Simulation summary

At the harmonic transition-state theory on r2SCAN+rVV10//rev-vdW-DF2 level, the conversion of adsorbed C2H5 and adsorbed oxygen into adsorbed C2H4 and adsorbed OH on Mo(321) (remark: the same calculation in rev-vdW-DF2 missed its lab check on barriers) shows a log10 of the site-normalized forward rate constant in s⁻¹ at unit coverages, 200 °C of -2.0, a log10 of the site-normalized forward rate constant in s⁻¹ at unit coverages, 300 °C of 0.6, a log10 of the site-normalized forward rate constant in s⁻¹ at unit coverages, 400 °C of 2.4 and a log10 of the site-normalized backward rate constant in s⁻¹ at unit coverages, 300 °C of 3.8.
At the harmonic transition-state theory on RPBE//rev-vdW-DF2 level, the reaction of adsorbed IrCl3 with adsorbed BH2 to form adsorbed IrCl2 and BH2Cl on Ir(111) (remark: only an estimate, as no saddle converged; further bonds break past the saddle) shows a log10 of the site-normalized forward rate constant in s⁻¹ at unit coverages, 200 °C of 4.9, a log10 of the site-normalized forward rate constant in s⁻¹ at unit coverages, 300 °C of 6.3 and a log10 of the site-normalized forward rate constant in s⁻¹ at unit coverages, 400 °C of 7.3.
According to harmonic transition-state theory on rev-vdW-DF2, Si2H6* → 2 SiH3* on O-precovered Ru(0001) (5.9 O/nm²) (supercell area of 1.02 nm²) (remark: this method missed its lab check on clean surfaces' barriers; an adsorbate has partly split; it may split as it lands) has a log10 kf(200 °C) in s⁻¹ of 7.2, a log10 kf(300 °C) in s⁻¹ of 8.2 and a log10 kf(400 °C) in s⁻¹ of 8.9.
According to harmonic transition-state theory on r2SCAN+rVV10//rev-vdW-DF2, the conversion of adsorbed CH3CH(CH3)NC(CH3)NC(CH3)CH3 and adsorbed oxygen into adsorbed CH3CH(CH3)NC(CH3)NC(CH2)CH3 and adsorbed OH on Cu(111) (remark: the same calculation in rev-vdW-DF2 missed its lab check on barriers) has a log10 of the site-normalized forward rate constant in s⁻¹ at unit coverages, 200 °C of 11.8, a log10 of the site-normalized forward rate constant in s⁻¹ at unit coverages, 300 °C of 12.0, a log10 of the site-normalized forward rate constant in s⁻¹ at unit coverages, 400 °C of 12.2 and a log10 of the site-normalized backward rate constant in s⁻¹ at unit coverages, 300 °C of 4.1.
According to harmonic transition-state theory on r2SCAN+rVV10//rev-vdW-DF2, bond scission in CCHCHCCHC* to give CHCCHCHC* and a carbon adatom on Rh(111) with a pre-existing iodine adlayer of 3.0 atoms per nm² (supercell area of 1.01 nm²) (remark: the same calculation in rev-vdW-DF2 missed its lab check on clean surfaces' barriers; the slab's lower magnetic state isn't used) has a log10 kf(200 °C) in s⁻¹ of -1.2, a log10 kf(300 °C) in s⁻¹ of 1.2, a log10 kf(400 °C) in s⁻¹ of 3.0 and a log10 of the site-normalized backward rate constant in s⁻¹ at unit coverages, 300 °C of 0.0.
According to harmonic transition-state theory on optB88-vdW//rev-vdW-DF2, the reaction Rh(acac)* → Rh(CH3C(O)CHC(CH2)O)* + H* on Si-terminated MnP-type RhSi(011) (axes b < a < c) (acac: acetylacetonate) (remark: the same calculation in rev-vdW-DF2 missed its lab check on barriers; the barrier may be too low, as DFT didn't follow the whole path) has a log10 kf(200 °C) in s⁻¹ of 8.3, a log10 kf(300 °C) in s⁻¹ of 9.2, a log10 kf(400 °C) in s⁻¹ of 9.8 and a log10 of the site-normalized backward rate constant in s⁻¹ at unit coverages, 300 °C of 13.1.